Calculations on Mg$_{2}$Zr$_{6}$N$_{9}$ (space group Cmc2$_{1}$) with r²SCAN yield a formation energy of -1.72 eV per atom. With r2SCAN+U, we obtain for CuCo$_{2}$O$_{3}$(OH) (space group P2$_{1}$/m) a mass per unit volume of 5.83 g/cc.